Compound & Symmetry & Theory & Result \\
\hline
Ti$_5$VPt$_2$ & P$\bar{4}$m2 & r²SCAN with spin–orbit coupling & MCA constant -0.20 MJ/m³; magneto-crystalline anisotropy energy E$_{MCA}$ -0.16 meV per magnetic atom \\
VBe$_{12}$ & I4/mmm & r²SCAN with spin–orbit coupling & MCA constant 0.022 MJ/m³; magneto-crystalline anisotropy energy E$_{MCA}$ 0.015 meV per magnetic atom \\
NbCo$_8$ & I4/mmm & r²SCAN with spin–orbit coupling & MCA constant -0.60 MJ/m³; magneto-crystalline anisotropy energy E$_{MCA}$ -0.048 meV per magnetic atom \\
ScCoNiGa & F$\bar{4}$3m & r²SCAN with spin–orbit coupling & MCA constant -0.22 MJ/m³; magneto-crystalline anisotropy energy E$_{MCA}$ -0.074 meV per magnetic atom \\
Sc$_2$Fe$_3$Ru & P6$_3$/mmc & r²SCAN with spin–orbit coupling & MCA constant 0.099 MJ/m³; magneto-crystalline anisotropy energy E$_{MCA}$ 0.019 meV per magnetic atom; μ₀H_K 0.31 T; magnetic hardness parameter √(K/(μ₀M_s²)) 0.44; BH_max limit 122 kJ/m³ \\
Hf2CoPt9 & P4/mmm & r²SCAN with spin–orbit coupling & MCA constant 0.51 MJ/m³; magneto-crystalline anisotropy energy E$_{MCA}$ 0.60 meV per magnetic atom \\
Mn$_2$FeZn & P4mm & r²SCAN with spin–orbit coupling & MCA constant -1.90 MJ/m³; magneto-crystalline anisotropy energy E$_{MCA}$ -0.21 meV per magnetic atom \\
YTi4Co5 & P4/mmm & r²SCAN with spin–orbit coupling & MCA constant -0.27 MJ/m³ \\
Fe3PdAs4 & Pm & r²SCAN with spin–orbit coupling & MCA constant 0.057 MJ/m³; magneto-crystalline anisotropy energy E$_{MCA}$ 0.014 meV per magnetic atom \\
Nb$_6$CoRu & Pm$\bar{3}$ & r²SCAN with spin–orbit coupling & MCA constant 0.077 MJ/m³; magneto-crystalline anisotropy energy E$_{MCA}$ 0.064 meV per magnetic atom \\
AgZn$_2$MnS$_4$ & I$\bar{4}$2m & r²SCAN with spin–orbit coupling & MCA constant -0.28 MJ/m³ \\
Fe$_2$Co$_8$Ni & C2/m & r²SCAN with spin–orbit coupling & MCA constant 0.066 MJ/m³; magneto-crystalline anisotropy energy E$_{MCA}$ 0.0045 meV per magnetic atom; μ₀H_K 0.082 T; magnetic hardness parameter √(K/(μ₀M_s²)) 0.14; BH_max limit 126 kJ/m³ \\
WFePd$_4$ & P4/mmm & r²SCAN with spin–orbit coupling & MCA constant 0.67 MJ/m³; magneto-crystalline anisotropy energy E$_{MCA}$ 0.37 meV per magnetic atom \\
SrMo(BO$_3$)$_2$ & R$\bar{3}$ & r²SCAN with spin–orbit coupling & MCA constant -4.02 MJ/m³; magneto-crystalline anisotropy energy E$_{MCA}$ -3.0 meV per magnetic atom \\
Pd$_{12}$Pt$_3$Ag & P4/mmm & r²SCAN with spin–orbit coupling & MCA constant -0.14 MJ/m³; magneto-crystalline anisotropy energy E$_{MCA}$ -0.014 meV per magnetic atom \\
TiFeNi$_6$ & P4/mmm & r²SCAN with spin–orbit coupling & MCA constant 0.12 MJ/m³; magneto-crystalline anisotropy energy E$_{MCA}$ 0.065 meV per magnetic atom; μ₀H_K 0.42 T; magnetic hardness parameter √(K/(μ₀M_s²)) 0.55; BH_max limit 95 kJ/m³ \\